Calculations on orthorhombic RuBr3Cl in Cmcm with r2SCAN+rVV10 yield a volume of 26 Å³ per atom.